r²SCAN + T-matrix run on zinc blende BN, As-on-N substitution, net charge +2 e (remark: not checked against measurements; the defect's scattering is probably a little low; a charged defect's resonance can depend on the cell's size; rough, as its electronic state depends on the k-points; the force constants are rough) finished: lowest resonant phonon-scattering frequency, sharp or broad, from the scattering phase shifts = 6.6 THz
PBEsol (partly with r²SCAN force constants) + T-matrix run on wurtzite AlN in P63mc, Fe on Al's site, neutral, 5 unpaired electrons (remark: not checked against measurements; leaves out scattering by the defect's spin or reorientation) finished: lowest resonant phonon-scattering frequency, sharp or broad, from the scattering phase shifts = 5.9 THz
HSE06 (partly with r²SCAN force constants) + T-matrix run on C in Fd-3m, Ba on C's site, charge -2 (remark: not checked against measurements; from a small supercell, whose images affect the defect strongly) finished: lowest resonant phonon-scattering frequency, sharp or broad, from the scattering phase shifts = 4.8 THz
PBEsol (partly with r²SCAN force constants) + T-matrix run on bixbyite In₂O₃, Co-on-In substitution, neutral defect on the S₆ indium site (remark: not checked against measurements) finished: lowest resonant phonon-scattering frequency, sharp or broad, from the scattering phase shifts = 4.6 THz
r²SCAN + T-matrix run on Ge, substitutional Pb, zero net charge (remark: not checked against measurements) finished: lowest resonant phonon-scattering frequency, sharp or broad, from the scattering phase shifts = 1.6 THz
PBEsol (partly with r²SCAN force constants) + T-matrix run on cubic AsB, Cr-on-B substitution, charge-neutral, N↑ − N↓ = 3 (remark: not checked against measurements; leaves out scattering by the defect's spin or reorientation; from a small supercell, whose images affect the defect strongly; rough, as an atom is too loosely held to be harmonic) finished: lowest resonant phonon-scattering frequency, sharp or broad, from the scattering phase shifts = 0.94 THz
PBEsol (partly with r²SCAN force constants) + T-matrix run on AlAs, As vacancy, net charge +1 e (remark: not checked against measurements; the defect's scattering is probably a little low; a charged defect's resonance can depend on the cell's size; a lower structure may have been missed; this charge state may not be the stable one; rough, as an atom is too loosely held to be harmonic) finished: lowest resonant phonon-scattering frequency, sharp or broad, from the scattering phase shifts = 1.0 THz
PBEsol (partly with r²SCAN force constants) + T-matrix run on rutile GeO₂, Al-on-Ge substitution, net charge -1 e (remark: not checked against measurements; the defect's scattering is probably a little low; a charged defect's resonance can depend on the cell's size) finished: lowest resonant phonon-scattering frequency, sharp or broad, from the scattering phase shifts = 6.0 THz
PBEsol (partly with r²SCAN force constants) + T-matrix run on tetragonal rutile O₂Sn, P-on-Sn substitution, net charge +1 e (remark: not checked against measurements; the defect's scattering is probably a little low; a charged defect's resonance can depend on the cell's size) finished: lowest resonant phonon-scattering frequency, sharp or broad, from the scattering phase shifts = 4.4 THz
PBEsol (partly with r²SCAN force constants) + T-matrix run on wurtzite BeO, F in an interstitial position, net charge -1 e (remark: not checked against measurements; the defect's scattering is probably a little low; a charged defect's resonance can depend on the cell's size) finished: lowest resonant phonon-scattering frequency, sharp or broad, from the scattering phase shifts = 6.8 THz
PBEsol (partly with r²SCAN force constants) + T-matrix run on wurtzite ZnO in P63mc, V on Zn's site, charge +3 (remark: not checked against measurements; the defect's scattering is probably a little low; a charged defect's resonance can depend on the cell's size) finished: lowest resonant phonon-scattering frequency, sharp or broad, from the scattering phase shifts = 2.4 THz
r²SCAN + T-matrix run on beta-Ga₂O₃, Nb-on-Ga substitution, defect with net charge +2 on a six-coordinate (octahedral) Ga site (remark: not checked against measurements; the defect's scattering is probably a little low; a charged defect's resonance can depend on the cell's size) finished: lowest resonant phonon-scattering frequency, sharp or broad, from the scattering phase shifts = 2.7 THz